{"compound": "the gas-phase protolysis SiH2I2 + HCOOH → SiH2IOCHO + HI", "method": "transition-state theory with Eckart tunneling on r2SCAN-D4//ωB97X-D3(BJ)", "remark": "the same calculation in ωB97M-V missed its lab check on rates", "log10 of the high-pressure-limit rate constant (cm³ molecule⁻¹ s⁻¹) at 100 °C": -23.0, "log10 of the high-pressure-limit rate constant (cm³ molecule⁻¹ s⁻¹) at 200 °C": -21.3, "log10 of the high-pressure-limit rate constant (cm³ molecule⁻¹ s⁻¹) at 300 °C": -20.1, "log10 of the high-pressure-limit rate constant (cm³ molecule⁻¹ s⁻¹) at 400 °C": -19.2}
{"compound": "the gas-phase reaction MoO2Br2 + Si(OH)(NH2)3 → MoO(OSi(NH2)3)(OH)Br2", "system": "second reactant: a molecular model of a silanol on nitride; surface modeled: silicon nitride", "method": "transition-state theory with Eckart tunneling on ωB97M-V//ωB97X-D3(BJ)", "remark": "not checked against measurements; another of the model's groups binds in the highest saddle, which may lie too low; part of the path wasn't followed, so the barrier may be higher", "log10 of the high-pressure-limit rate constant (cm³ molecule⁻¹ s⁻¹) at 100 °C": -18.6, "log10 of the high-pressure-limit rate constant (cm³ molecule⁻¹ s⁻¹) at 200 °C": -18.3, "log10 of the high-pressure-limit rate constant (cm³ molecule⁻¹ s⁻¹) at 300 °C": -18.1, "log10 of the high-pressure-limit rate constant (cm³ molecule⁻¹ s⁻¹) at 400 °C": -17.9}
{"compound": "the gas-phase oxidative addition Pt(CH3)2(cod) + Si2H6 → Pt(SiH3)2(CH3)2(cod)", "system": "cod: 1,5-cyclooctadiene", "method": "transition-state theory with Eckart tunneling on PW6B95-D3(BJ)//ωB97X-D3(BJ)", "remark": "the same calculation in ωB97M-V missed its lab check on rates; may be far slower at low pressure", "log10 of the high-pressure-limit rate constant (cm³ molecule⁻¹ s⁻¹) at 100 °C": -25.0, "log10 of the high-pressure-limit rate constant (cm³ molecule⁻¹ s⁻¹) at 200 °C": -23.0, "log10 of the high-pressure-limit rate constant (cm³ molecule⁻¹ s⁻¹) at 300 °C": -21.7, "log10 of the high-pressure-limit rate constant (cm³ molecule⁻¹ s⁻¹) at 400 °C": -20.8}
{"compound": "protonolysis reaction SiH(CH3)3(g) + HI(g) → SiHI(CH3)2(g) + CH4(g)", "method": "transition-state theory with Eckart tunneling on ωB97M-V//ωB97X-D3(BJ)", "remark": "this method missed its lab check on rates", "log10 of the high-pressure-limit rate constant (cm³ molecule⁻¹ s⁻¹) at 100 °C": -32.5, "log10 of the high-pressure-limit rate constant (cm³ molecule⁻¹ s⁻¹) at 200 °C": -28.4, "log10 of the high-pressure-limit rate constant (cm³ molecule⁻¹ s⁻¹) at 300 °C": -25.7, "log10 of the high-pressure-limit rate constant (cm³ molecule⁻¹ s⁻¹) at 400 °C": -23.8}
{"compound": "gas-phase reaction MoOF4 + Si(OH)2(OSiH3)2 → Mo(OSi(OH)(OSiH3)2)(OH)F4", "system": "second reactant: a molecular model of a geminal silanol; surface modeled: silica", "method": "transition-state theory with Eckart tunneling on ωB97M-V//ωB97X-D3(BJ)", "remark": "not checked against measurements", "log10 of the high-pressure-limit rate constant (cm³ molecule⁻¹ s⁻¹) at 100 °C": -28.1, "log10 of the high-pressure-limit rate constant (cm³ molecule⁻¹ s⁻¹) at 200 °C": -25.7, "log10 of the high-pressure-limit rate constant (cm³ molecule⁻¹ s⁻¹) at 300 °C": -24.1, "log10 of the high-pressure-limit rate constant (cm³ molecule⁻¹ s⁻¹) at 400 °C": -22.9}
{"compound": "gas-phase reaction Si(CH3)3(NHSi(CH3)3) + SiH(NH2)3 → SiH(CH3)3 + Si(CH3)3(NHSi(NH2)3)", "system": "second reactant: a molecular model of a hydride on nitride; surface modeled: silicon nitride", "method": "transition-state theory with Eckart tunneling on PBE0-D3(BJ)//ωB97X-D3(BJ)", "remark": "not checked against measurements", "log10 of the high-pressure-limit rate constant (cm³ molecule⁻¹ s⁻¹) at 100 °C": -35.3, "log10 of the high-pressure-limit rate constant (cm³ molecule⁻¹ s⁻¹) at 200 °C": -31.6, "log10 of the high-pressure-limit rate constant (cm³ molecule⁻¹ s⁻¹) at 300 °C": -29.1, "log10 of the high-pressure-limit rate constant (cm³ molecule⁻¹ s⁻¹) at 400 °C": -27.3}
{"compound": "gas-phase silylation Rh(C2H4)2Cp + SiH4 → Rh(C2H4)2(SiH3) + CpH", "method": "transition-state theory with Eckart tunneling on PW6B95-D3(BJ)//ωB97X-D3(BJ)", "remark": "not checked against measurements; a lower saddle may exist", "log10 of the high-pressure-limit rate constant (cm³ molecule⁻¹ s⁻¹) at 100 °C": -32.7, "log10 of the high-pressure-limit rate constant (cm³ molecule⁻¹ s⁻¹) at 200 °C": -28.6, "log10 of the high-pressure-limit rate constant (cm³ molecule⁻¹ s⁻¹) at 300 °C": -25.9, "log10 of the high-pressure-limit rate constant (cm³ molecule⁻¹ s⁻¹) at 400 °C": -24.0}
{"compound": "gas-phase silylation InCp + SiH4 → In(SiH3) + CpH", "method": "transition-state theory with Eckart tunneling on PW6B95-D3(BJ)//ωB97X-D3(BJ)", "remark": "not checked against measurements", "log10 of the high-pressure-limit rate constant (cm³ molecule⁻¹ s⁻¹) at 100 °C": -38.9, "log10 of the high-pressure-limit rate constant (cm³ molecule⁻¹ s⁻¹) at 200 °C": -33.2, "log10 of the high-pressure-limit rate constant (cm³ molecule⁻¹ s⁻¹) at 300 °C": -29.5, "log10 of the high-pressure-limit rate constant (cm³ molecule⁻¹ s⁻¹) at 400 °C": -26.8}
{"compound": "protonolysis reaction NbI5(g) + N2H4(g) → Nb(NH2NH)I4(g) + HI(g)", "method": "transition-state theory with Eckart tunneling on PBE0-D3(BJ)//ωB97X-D3(BJ)", "remark": "the same calculation in ωB97M-V missed its lab check on rates; overstated, as the saddle lies below the reactants", "log10 of the high-pressure-limit rate constant (cm³ molecule⁻¹ s⁻¹) at 100 °C": -9.5, "log10 of the high-pressure-limit rate constant (cm³ molecule⁻¹ s⁻¹) at 200 °C": -10.3, "log10 of the high-pressure-limit rate constant (cm³ molecule⁻¹ s⁻¹) at 300 °C": -11.2, "log10 of the high-pressure-limit rate constant (cm³ molecule⁻¹ s⁻¹) at 400 °C": -11.9}
{"compound": "gas-phase reaction MoOF4 + cyclo[NHSiH2NHSiH2] → MoO(cyclo[NSiH2NHSiH2])F3 + HF", "system": "second reactant: a molecular model of a silazane ring of two Si; surface modeled: silicon nitride", "method": "transition-state theory with Eckart tunneling on PW6B95-D3(BJ)//ωB97X-D3(BJ) (ωB97X-V for some structures)", "remark": "not checked against measurements; a structure keeps a stray imaginary mode", "log10 of the high-pressure-limit rate constant (cm³ molecule⁻¹ s⁻¹) at 100 °C": -17.8, "log10 of the high-pressure-limit rate constant (cm³ molecule⁻¹ s⁻¹) at 200 °C": -17.2, "log10 of the high-pressure-limit rate constant (cm³ molecule⁻¹ s⁻¹) at 300 °C": -16.8, "log10 of the high-pressure-limit rate constant (cm³ molecule⁻¹ s⁻¹) at 400 °C": -16.5}
{"compound": "gas-phase oxidative addition Rh(MeCp) + Si2H6 → Rh(MeCp)(SiH3)2", "method": "transition-state theory with Eckart tunneling on r2SCAN-D4//ωB97X-D3(BJ)", "remark": "the same calculation in ωB97M-V missed its lab check on rates; in ωB97M-V at 300 °C it's limited by collisions, so only an upper bound; needs a change of spin, so may be far slower; overstated, as the saddle lies below the reactants; may be far slower at low pressure; a path in another spin may be far faster", "common logarithm of the limiting high-pressure second-order rate constant in cm³/(molecule·s) at 100 °C via the triplet pathway": -9.5, "common logarithm of the limiting high-pressure second-order rate constant in cm³/(molecule·s) at 200 °C via the triplet pathway": -9.4, "common logarithm of the limiting high-pressure second-order rate constant in cm³/(molecule·s) at 300 °C via the triplet pathway": -9.4, "common logarithm of the limiting high-pressure second-order rate constant in cm³/(molecule·s) at 400 °C via the triplet pathway": -9.4}
{"compound": "protonolysis reaction SiH2Cl2(g) + HN(CH3)2(g) → SiH2ClN(CH3)2(g) + HCl(g)", "method": "transition-state theory with Eckart tunneling on PW6B95-D3(BJ)//ωB97X-D3(BJ)", "remark": "the same calculation in ωB97M-V missed its lab check on rates", "log10 of the high-pressure-limit rate constant (cm³ molecule⁻¹ s⁻¹) at 100 °C": -16.4, "log10 of the high-pressure-limit rate constant (cm³ molecule⁻¹ s⁻¹) at 200 °C": -16.0, "log10 of the high-pressure-limit rate constant (cm³ molecule⁻¹ s⁻¹) at 300 °C": -15.7, "log10 of the high-pressure-limit rate constant (cm³ molecule⁻¹ s⁻¹) at 400 °C": -15.5}
{"compound": "gas-phase abstraction reaction of Zn(C2H5)2 with CH3 to give Zn(CH3CH)(C2H5) and CH4", "method": "transition-state theory with Eckart tunneling on PW6B95-D3(BJ)//ωB97X-D3(BJ)", "log10 of the high-pressure-limit rate constant (cm³ molecule⁻¹ s⁻¹) at 100 °C": -16.7, "log10 of the high-pressure-limit rate constant (cm³ molecule⁻¹ s⁻¹) at 200 °C": -16.0, "log10 of the high-pressure-limit rate constant (cm³ molecule⁻¹ s⁻¹) at 300 °C": -15.4, "log10 of the high-pressure-limit rate constant (cm³ molecule⁻¹ s⁻¹) at 400 °C": -15.0}
{"compound": "gas-phase abstraction Ru(CH2CHCHCH2)(PhEt) + OH → Ru(cyclo[C(CH2CH2)CHCHCHCHCH])(CH2CHCHCH2) + H2O", "system": "PhEt: ethylbenzene", "method": "transition-state theory with Eckart tunneling on ωB97M-V//ωB97X-D3(BJ)", "remark": "not checked against measurements; overstated, as the saddle lies below the reactants", "log10 of the high-pressure-limit rate constant (cm³ molecule⁻¹ s⁻¹) at 100 °C": -12.2, "log10 of the high-pressure-limit rate constant (cm³ molecule⁻¹ s⁻¹) at 200 °C": -12.5, "log10 of the high-pressure-limit rate constant (cm³ molecule⁻¹ s⁻¹) at 300 °C": -12.7, "log10 of the high-pressure-limit rate constant (cm³ molecule⁻¹ s⁻¹) at 400 °C": -12.7}
{"compound": "the gas-phase ligand exchange WCl6 + SiH2I2 → WCl5I + SiH2ClI", "method": "transition-state theory with Eckart tunneling on PW6B95-D3(BJ)//ωB97X-D3(BJ)", "remark": "not checked against measurements", "log10 of the high-pressure-limit rate constant (cm³ molecule⁻¹ s⁻¹) at 100 °C": -33.1, "log10 of the high-pressure-limit rate constant (cm³ molecule⁻¹ s⁻¹) at 200 °C": -29.3, "log10 of the high-pressure-limit rate constant (cm³ molecule⁻¹ s⁻¹) at 300 °C": -26.8, "log10 of the high-pressure-limit rate constant (cm³ molecule⁻¹ s⁻¹) at 400 °C": -25.0}
{"compound": "gas-phase reaction Si(OCH3)3(CH2CH2CH3) + Si(NH2)4 → Si(NH2)3(NHSi(OCH3)2(CH2CH2CH3)) + CH3OH", "system": "second reactant: a molecular model of an amino group; surface modeled: silicon nitride", "method": "transition-state theory with Eckart tunneling on PW6B95-D3(BJ)//ωB97X-D3(BJ)", "remark": "not checked against measurements", "log10 of the high-pressure-limit rate constant (cm³ molecule⁻¹ s⁻¹) at 100 °C": -31.5, "log10 of the high-pressure-limit rate constant (cm³ molecule⁻¹ s⁻¹) at 200 °C": -28.3, "log10 of the high-pressure-limit rate constant (cm³ molecule⁻¹ s⁻¹) at 300 °C": -26.3, "log10 of the high-pressure-limit rate constant (cm³ molecule⁻¹ s⁻¹) at 400 °C": -24.7}
{"compound": "protonolysis reaction NbCl5 + CH3CH(CH3)OH → Nb(CH3CH(CH3)O)Cl4 + HCl in the gas phase", "method": "transition-state theory with Eckart tunneling on PBE0-D3(BJ)//ωB97X-D3(BJ)", "remark": "the same calculation in ωB97M-V missed its lab check on rates; overstated, as the saddle lies below the reactants", "log10 of the high-pressure-limit rate constant (cm³ molecule⁻¹ s⁻¹) at 100 °C": -13.7, "log10 of the high-pressure-limit rate constant (cm³ molecule⁻¹ s⁻¹) at 200 °C": -14.0, "log10 of the high-pressure-limit rate constant (cm³ molecule⁻¹ s⁻¹) at 300 °C": -14.2, "log10 of the high-pressure-limit rate constant (cm³ molecule⁻¹ s⁻¹) at 400 °C": -14.3}
{"compound": "the gas-phase protolysis TiF4 + HI → TiF3I + HF", "method": "transition-state theory with Eckart tunneling on CCSD(T)//ωB97X-D3(BJ)", "remark": "the same calculation in ωB97M-V missed its lab check on rates; its basis overbinds saddles with such heavy atoms, so the barrier is probably too low", "log10 of the high-pressure-limit rate constant (cm³ molecule⁻¹ s⁻¹) at 100 °C": -21.7, "log10 of the high-pressure-limit rate constant (cm³ molecule⁻¹ s⁻¹) at 200 °C": -19.8, "log10 of the high-pressure-limit rate constant (cm³ molecule⁻¹ s⁻¹) at 300 °C": -18.5, "log10 of the high-pressure-limit rate constant (cm³ molecule⁻¹ s⁻¹) at 400 °C": -17.6}
{"compound": "the gas-phase ligand exchange AlH(CH3)2 + SiH2Cl2 → Al(CH3)2Cl + SiH3Cl", "method": "transition-state theory with Eckart tunneling on r2SCAN-D4//ωB97X-D3(BJ)", "remark": "not checked against measurements; overstated, as the saddle lies below the reactants", "log10 of the high-pressure-limit rate constant (cm³ molecule⁻¹ s⁻¹) at 100 °C": -12.7, "log10 of the high-pressure-limit rate constant (cm³ molecule⁻¹ s⁻¹) at 200 °C": -13.1, "log10 of the high-pressure-limit rate constant (cm³ molecule⁻¹ s⁻¹) at 300 °C": -13.4, "log10 of the high-pressure-limit rate constant (cm³ molecule⁻¹ s⁻¹) at 400 °C": -13.5}
{"compound": "gas-phase reaction Hf(CH3O)3Cp + SiH3OH → Hf(OSiH3)(CH3O)2Cp + CH3OH", "system": "second reactant: a molecular model of a lone silanol, in its smallest model; surface modeled: silica", "method": "transition-state theory with Eckart tunneling on r2SCAN-D4//ωB97X-D3(BJ)", "remark": "not checked against measurements; overstated, as the saddle lies below the reactants", "log10 of the high-pressure-limit rate constant (cm³ molecule⁻¹ s⁻¹) at 100 °C": -11.9, "log10 of the high-pressure-limit rate constant (cm³ molecule⁻¹ s⁻¹) at 200 °C": -12.8, "log10 of the high-pressure-limit rate constant (cm³ molecule⁻¹ s⁻¹) at 300 °C": -13.3, "log10 of the high-pressure-limit rate constant (cm³ molecule⁻¹ s⁻¹) at 400 °C": -13.6}
{"compound": "gas-phase silyl group transfer between SnCl4 and SiH2Cl2 producing Sn(SiHCl2)Cl3 and HCl", "method": "transition-state theory with Eckart tunneling on ωB97M-V//ωB97X-D3(BJ)", "remark": "not checked against measurements", "log10 of the high-pressure-limit rate constant (cm³ molecule⁻¹ s⁻¹) at 100 °C": -44.4, "log10 of the high-pressure-limit rate constant (cm³ molecule⁻¹ s⁻¹) at 200 °C": -38.1, "log10 of the high-pressure-limit rate constant (cm³ molecule⁻¹ s⁻¹) at 300 °C": -33.9, "log10 of the high-pressure-limit rate constant (cm³ molecule⁻¹ s⁻¹) at 400 °C": -30.9}
{"compound": "the gas-phase reaction MoO2Br2 + Si(CH3)(OSiH3)3 → MoO(OSi(OSiH3)3)(CH3)Br2", "system": "second reactant: a molecular model of a methyl; surface modeled: a low-k organosilicate", "method": "transition-state theory with Eckart tunneling on ωB97M-V//ωB97X-D3(BJ) (ωB97X-V for some structures)", "remark": "not checked against measurements; another of the model's groups binds in the highest saddle, which may lie too low", "log10 of the high-pressure-limit rate constant (cm³ molecule⁻¹ s⁻¹) at 100 °C": -36.1, "log10 of the high-pressure-limit rate constant (cm³ molecule⁻¹ s⁻¹) at 200 °C": -32.1, "log10 of the high-pressure-limit rate constant (cm³ molecule⁻¹ s⁻¹) at 300 °C": -29.5, "log10 of the high-pressure-limit rate constant (cm³ molecule⁻¹ s⁻¹) at 400 °C": -27.6}
{"compound": "gas-phase reaction CoCp(CO) + B(OH)(OSiH3)2 → CoH(OB(OSiH3)2)Cp(CO)", "system": "second reactant: a molecular model of boron's hydroxyl; surface modeled: silica", "method": "transition-state theory with Eckart tunneling on r2SCAN-D4//ωB97X-D3(BJ)", "remark": "not checked against measurements; needs a change of spin, so may be far slower", "log10 of the high-pressure rate constant k∞ (cm³ molecule⁻¹ s⁻¹) on the singlet potential energy surface at T = 100 °C": -22.2, "log10 of the high-pressure rate constant k∞ (cm³ molecule⁻¹ s⁻¹) on the singlet potential energy surface at T = 200 °C": -21.1, "log10 of the high-pressure rate constant k∞ (cm³ molecule⁻¹ s⁻¹) on the singlet potential energy surface at T = 300 °C": -20.3, "log10 of the high-pressure rate constant k∞ (cm³ molecule⁻¹ s⁻¹) on the singlet potential energy surface at T = 400 °C": -19.7}
{"compound": "protonolysis reaction SiHCl3(g) + HI(g) → SiHCl2I(g) + HCl(g)", "method": "transition-state theory with Eckart tunneling on r2SCAN-D4//ωB97X-D3(BJ)", "remark": "the same calculation in ωB97M-V missed its lab check on rates", "log10 of the high-pressure-limit rate constant (cm³ molecule⁻¹ s⁻¹) at 100 °C": -33.9, "log10 of the high-pressure-limit rate constant (cm³ molecule⁻¹ s⁻¹) at 200 °C": -29.4, "log10 of the high-pressure-limit rate constant (cm³ molecule⁻¹ s⁻¹) at 300 °C": -26.5, "log10 of the high-pressure-limit rate constant (cm³ molecule⁻¹ s⁻¹) at 400 °C": -24.4}